Simulation summary

Crystal	Space group	Theory	Atomic volume [Å³ per atom]
Mg3ZnO4	Pm	rigid-ion Morse (force field)	12.0